[DFT (PBEsol)] barium difluoride (BaF₂) in P6₃/mmc, at 12 GPa: effective mass of electrons = 0.53 m_0
[r2SCAN+D3(BJ)] C₉H₁₀P₂ in P2₁ (remark: doubtful): effective mass of electrons = 3.05 m_0
[HSE06 hybrid DFT] CdAl4SbAs3Se in Pm, +2.25% biaxial strain in the (100) plane, other dimensions held: effective mass of electrons = 0.11 m_0
[GLLB-SC] HfZrTi₂O₈ in Cm, biaxial ε_∥ = -2.4%, (001) plane: effective mass of electrons = 1.38 m_0
[r2SCAN meta-GGA] lithium gallium sulfide (LiGaS₂) in I4̄2d: effective mass of electrons = 0.38 m_0
[r2SCAN meta-GGA] InGa₆N₇ in R3m: effective mass of electrons = 0.15 m_0
[optB86b-vdW] Rb₃TaSe₄ in I4̄3m: effective mass of electrons = 0.88 m_0
[r2SCAN meta-GGA] LiGe₂P₃ in Imm2: effective mass of electrons = 0.23 m_0
[MVS] calcium monoselenide (CaSe) in R3̄m: effective mass of electrons = 0.39 m_0
[rVV10] C₂H₄N₂O₂ in P2₁/c: effective mass of electrons = 1.31 m_0
[GLLB-SC] α-KrF2 in I4/mmm, at 1.5 GPa (remark: doubtful: the differences between the cells may be largely numerical noise or rounding): effective mass of electrons = 1.10 m_0
[DFT (PBEsol)] kyanite (Al₂SiO₅) in P1̄, biaxial ε_∥ = +1%, (001) plane (remark: doubtful: a label or description may not fit the structure that was computed): effective mass of electrons = 0.40 m_0
[DFT-LDA] TlHBr₂ in I4/mcm, applied [110]–[001] shear of +1.5%: effective mass of electrons = 0.31 m_0
[DFT-LDA] potassium hexafluoroantimonate(V) (KSbF₆) in Fm3̄m: effective mass of electrons = 0.91 m_0
[GLLB-SC] monoclinic CaSi₂O₅: effective mass of electrons = 0.48 m_0
[r2SCAN meta-GGA] Be₂C₃ in Pnnm: effective mass of electrons = 0.35 m_0
[DFT (PBEsol)] BaMg₂Si₂O₇ in C2/c, +1% [100] uniaxial strain: effective mass of electrons = 0.42 m_0
[rev-vdW-DF2] Ga₄TeSe₃ in Cm: effective mass of electrons = 0.10 m_0
[HSE06 hybrid DFT] CsAgBr₂ in P4/nmm: effective mass of electrons = 0.29 m_0
[DFT-LDA] molybdenum(IV) sulfide (MoS₂) in P6̄m2, at 2 GPa: effective mass of electrons = 0.53 m_0; vs lab value: MoS2 (P63/mmc): electron mass = 0.85 m_e (approximate, electron-doped surface layer, density of order 1e13 cm-2, ARPES)
[DFT (PBEsol)] scheelite-type lead(II) tungstate, uniaxial ε_[001] = +1%, ε_⊥ = 0: effective mass of electrons = 0.97 m_0
[DFT (PBEsol)] Mg₃SeTe₂ in I4̄m2: effective mass of electrons = 0.19 m_0
[rVV10] C16H8N2 in P-1 (remark: doubtful: the cell isn't fully relaxed): effective mass of electrons = 2.20 m_0
[HSE06 hybrid DFT] LaAgF₄ in P4/mmm: effective mass of electrons = 0.58 m_0